Simulation summary

AcAlNpO6 (P312)
functional: r2SCAN
mean atomic volume: 14.5 Å3/atom

Y6SnBi2Te3 (C2/m)
functional: r²SCAN+rVV10
ΔEf: -1.36 eV atom⁻¹

Ba4Ag2O (I4/mmm)
functional: r2SCAN
unscreened Drude plasma frequency ħω_p: 2.41 eV
lowest principal unscreened plasma frequency: 1.76 eV
lowest plasmon frequency: 2.23 eV
photon-energy span of the clear window above the plasmon: 0.00 eV
plasmonic FOM (−Re ε/Im ε) at 633 nm: 0.24
solar absorptance αs (opaque): 50 %

C11H11BrN2O2 (P21)
functional: r²SCAN+rVV10
electron effective mass along a direction 2° from [100]: 2.7 m_e
electron effective mass at 2° from the normal to the ab plane: 12 m_e

C2H6Te2 (C2/c)
functional: r²SCAN+rVV10
n-type DOS effective mass: 2.2 m_e
electron effective density of states (Nc) at 300 K: 8.4e+19 per cm³
energy separation to the next conduction band: 1.30 eV
effective mass of a hole (m*h): 0.92 m_e
density of states effective mass of holes: 1.9 m_e
valence band effective density of states Nv at 300 K: 6.5e+19 per cm³

BiMgIn2O6 (R3)
functional: r2SCAN
energy offset ΔE to the next same-spin valence band: 1.41 eV

La5ScMg6 (Cmmm)
functional: r2SCAN
density of electronic states at εF: 1.05 per eV per atom

Pt6In2B (Fm-3m)
functional: r2SCAN
Re εr at 633 nm wavelength: -9.3
imaginary permittivity ε″ at 633 nm: 29